Simulation summary

r2SCAN+rVV10 with HSE06 band edges run on F-43m ZnS (110)/P63/mmc LiO (0001) interface, lattice match 2 finished: valence offset (film less substrate) = -0.631 eV, conduction offset (film less substrate) = -1.59 eV
r2SCAN+rVV10 with HSE06 band edges run on Fm-3m SrSe (100)/R-3c AlF3 (01-12) interface finished: valence offset (film less substrate) = 7.04 eV, conduction offset (film less substrate) = -0.763 eV
r2SCAN+rVV10 with HSE06 band edges run on P63mc CdS (11-20)/I-42d CuBSe2 (110) interface finished: valence offset (film less substrate) = -1.13 eV, conduction offset (film less substrate) = -1.29 eV
r2SCAN+rVV10 with HSE06 band edges run on Pnnm FeAs2(101) on C2/m Ga2O3(100), fit 2 finished: valence offset (film less substrate) = 2.98 eV, conduction offset (film less substrate) = 0.137 eV
r2SCAN+rVV10 with HSE06 band edges run on P63mc CdS (11-20)/R-3m CaCN2 (11-20) interface finished: valence offset (film less substrate) = -0.0711 eV, conduction offset (film less substrate) = -2.73 eV
r2SCAN+rVV10 with HSE06 band edges run on F-43m ZrCoBi (110)/F-43m InP (110) interface finished: valence offset (film less substrate) = 0.883 eV, conduction offset (film less substrate) = 0.796 eV
r2SCAN+rVV10 with HSE06 band edges run on Pnma Sb2S3 (100)/P4/nmm LaCuOS (102) interface finished: valence offset (film less substrate) = -1.07 eV, conduction offset (film less substrate) = -2.14 eV
r2SCAN+rVV10 with HSE06 band edges run on I41/amd NbBO4(110) on Cmcm TlI(010) finished: valence offset (film less substrate) = -3.74 eV, conduction offset (film less substrate) = -1.68 eV
r2SCAN+rVV10 with HSE06 band edges run on F-43m Li2AgSb (100)/Fm-3m PbSe (100) interface finished: valence offset (film less substrate) = 1.43 eV, conduction offset (film less substrate) = 1.79 eV
r2SCAN+rVV10 with HSE06 band edges run on Pmc21 InGaN2 (010) [wurtzite (10-10)]/R-3 CaPdF6 (01-12) interface finished: valence offset (film less substrate) = 2.60 eV, conduction offset (film less substrate) = -0.239 eV
r2SCAN+rVV10 with HSE06 band edges run on Pmn21 Cu2ZnSiS4(010) on R3m InSe(0001) finished: valence offset (film less substrate) = -0.106 eV, conduction offset (film less substrate) = 1.47 eV
r2SCAN+rVV10 with HSE06 band edges run on C2/c GdNbO4(010) on 4H SiC(11-20) (remark: 4f levels left out) finished: valence offset (film less substrate) = -2.70 eV, conduction offset (film less substrate) = -0.653 eV
r2SCAN+rVV10 with HSE06 band edges run on P-3m1 CaMg2Sb2 (10-11)/Fm-3m Li2Se (111) interface finished: valence offset (film less substrate) = 1.68 eV, conduction offset (film less substrate) = -0.822 eV
r2SCAN+rVV10 with HSE06 band edges run on P21/c NdS2 (100)/P63/mmc WSe2 (0001) interface (remark: 4f levels left out) finished: valence offset (film less substrate) = -0.814 eV, conduction offset (film less substrate) = -1.21 eV
r2SCAN+rVV10 with HSE06 band edges run on P41212 SiO2(001) on P41212 TeO2(100) finished: valence offset (film less substrate) = -2.12 eV, conduction offset (film less substrate) = 1.31 eV
r2SCAN+rVV10 with HSE06 band edges run on Cmc21 BaMgF4 (010)/Pm-3m BaSnO3 (110) interface finished: valence offset (film less substrate) = -2.40 eV, conduction offset (film less substrate) = 4.48 eV